First-principles data

LiIn (Fd-3m) was studied in r²SCAN, where its cohesive energy equals 2.35 eV/atom.